{"formula": "monoclinic ZrTiSb2", "sg": "P21, no. 4", "case": "neutral titanium self-interstitial, 32 atoms per supercell", "xc": "DFT (r2SCAN)", "density of states within about 0.4 eV of the Fermi energy [states/eV per atom]": 0.582}